{"formula": "C15H12O5", "sg": "P-1", "xc": "r2SCAN+rVV10", "hole mass (at 16° from [110]) [m_e]": 5.7, "hole mass (at 11° from [1−10]) [m_e]": 16, "hole mass (at 3° from the normal to the ab plane) [m_e]": 42}
{"formula": "IrPuRbO₆", "sg": "C2/m, monoclinic", "xc": "r2SCAN+U", "theoretical band gap with spin-orbit coupling [eV]": 0.00}
{"formula": "GaZn₃Ca₄", "sg": "R-3m, rhombohedral", "xc": "r2SCAN", "interband ε2 (0.5 eV)": 28, "interband ε2 (0.75 eV)": 13, "interband ε2 (1 eV)": 9.8, "interband ε2 (1.25 eV)": 7.6, "interband ε2 (1.5 eV)": 7.0, "interband ε2 (2 eV)": 10}
{"formula": "MoYbSr₂O₆", "sg": "P2₁/c, monoclinic", "xc": "r2SCAN+U", "electron density of states mass [m_e]": 12, "effective density of conduction states at 300 K [per cm³]": 1e+21, "distance to the next conduction band of its spin [eV]": 0.00, "distance to the conduction bottom of the other spin [eV]": 1.06, "hole mass [m_e]": 4.3, "hole density of states mass [m_e]": 3.5}
{"formula": "Ca3AgIn3Sn2", "sg": "P-62m", "xc": "r2SCAN", "field gradient Vzz (In) [×10²¹ V/m²]": -7.33, "field gradient's asymmetry (In)": 0.04, "quadrupole coupling size (In) [MHz]": 137, "highest NQR line (In) [MHz]": 22.8, "field gradient Vzz (Sn) [×10²¹ V/m²]": -21.2, "field gradient's asymmetry (Sn)": 0.00}
{"formula": "Ta3FeN", "sg": "Cmcm", "xc": "r2SCAN", "remark": "metallic, and in good metals electrons carry most of the heat", "bulk over shear modulus": 2.01, "longitudinal sound speed [km/s]": 5.34, "transverse sound speed [km/s]": 2.92, "mean sound speed [km/s]": 3.25, "Debye temperature [K]": 404, "minimum lattice thermal conductivity [W/(m K)]": 1.1}
{"formula": "AlYBa", "sg": "Cmcm, orthorhombic", "xc": "r2SCAN+rVV10", "plasma frequency [eV]": 1.62, "rms Fermi velocity [×10⁵ m/s]": 2.41, "resistivity times mean free path [×10⁻¹⁶ Ω m²]": 52.8, "lowest plasma frequency [eV]": 1.01, "highest plasma frequency [eV]": 1.95, "resistivity times mean free path along best axis [×10⁻¹⁶ Ω m²]": 38.4}
{"formula": "AuPd₂AgO₄", "sg": "P2/m, monoclinic", "xc": "r2SCAN", "mean Bader charge (Ag) [e]": 0.69, "mean Bader charge (Pd) [e]": 1.19, "mean Bader charge (Au) [e]": 0.46, "mean Bader charge (O) [e]": -0.88}